r²SCAN predicts that In2AlGaSe6 in P1 (at 2 GPa) (remark: without LO-TO splitting) has a highest zone-center phonon frequency of 413 cm-1.
r²SCAN predicts that BaClPtSr in No. 11 has a lowest optical phonon at the zone centre (negative if imaginary) of 42.30 cm⁻¹.
r²SCAN gives Pd2Tl3 in No. 164 (biaxial ε∥ = -0.8%, (10-10) plane) a volume of 22.1 Å³/atom.
r²SCAN gives Cd2HgMg2Se5 in No. 44 a lowest optical phonon at the zone centre (negative if imaginary) of 25.06 cm⁻¹, a mean electronic relative permittivity of 5.953 and a long-wavelength refractive index (mean over directions) of 2.440.
BEEF-vdW gives Mg2Zn6Zr in No. 191 a formation energy of -0.16 eV/atom.
optPBE-vdW gives Cl4PoTe3 in No. 8 a volume of 31.8 Å³/atom.
PBEsol gives I5K4Li in No. 166 a mean electron effective mass of 0.31 m_e.
r²SCAN gives Pd8TeS in P-4 (-0.8% biaxial strain in the (001) plane) a strain normal to the (001) plane of 1.206 %.
PBEsol predicts that RbPS2 in Cc has a static dielectric constant of 7.7.
PBEsol predicts that As3Be4Na in No. 166 has a formation energy of -0.19 eV/atom.
r²SCAN predicts that palladium diphosphide (PdP2) in No. 15 has a mean distance from the P site to its 4 nearest neighbours of 2.284 Å.
rSCAN gives TiVGe in Pmm2 a density of states within about 0.2 eV of the Fermi level of 0.675 states/eV per atom.
HSE06 gives InAl2GaAs2Sb2 in Pm a formation energy of -0.36 eV/atom.
rev-vdW-DF2 gives BaPtInSn2 in Imm2 (+1.6% biaxial strain in the (001) plane) a volume of 28.7 Å³/atom.
optPBE-vdW gives Cu2HgSnS4 in I-42m (-2.4% uniaxial strain along [100]) a lowest optical phonon at the zone centre (negative if imaginary) of 39.63 cm⁻¹.
HSE06 gives AgAlSSe3Zn2 in No. 8 a computed band gap of 2.43 eV.
PET-MAD-S 1.6 (machine-learned potential) predicts that CScSeY in No. 186 has a lowest optical phonon at the zone centre (negative if imaginary) of 83.75 cm⁻¹.
PBEsol predicts that B2LuO6Sc in No. 148 has a volume of 10.5 Å³/atom.
HSE06+D3(BJ) predicts that Al2S2Se in C2/m (remark: doubtful) has a mean electron effective mass of 0.50 m_e.
r²SCAN predicts that carborundum (SiC) in No. 24 (biaxial ε∥ = -0.5%, (001) plane) has a lowest optical phonon at the zone centre (negative if imaginary) of 252.7 cm⁻¹.
PBEsol predicts that Mg3O4Zn in No. 156 (biaxial ε∥ = +0.75%, (0001) plane) has a lowest optical phonon at the zone centre (negative if imaginary) of 91.43 cm⁻¹, a mean lattice thermal conductivity at 300 K of 36.88 W/(m K), a lattice thermal conductivity across the c axis at 300 K of 45.62 W/(m K), a lattice thermal conductivity along the c axis at 300 K of 19.42 W/(m K) and a mean lattice thermal conductivity at 300 K with a single isotope of each element of 39.87 W/(m K).
r²SCAN gives B6FeTi2 in No. 166 (remark: without LO-TO splitting) a highest zone-center phonon frequency of 893 cm-1.
HSE12s predicts that Ti4AlN2S in P-6m2 (on the lattice of Ti4AlC2S) has a density of states within about 0.2 eV of the Fermi level of 0.431 states/eV per atom.
HISS gives V6MoRh in Cmmm a volume of 13.2 Å³/atom.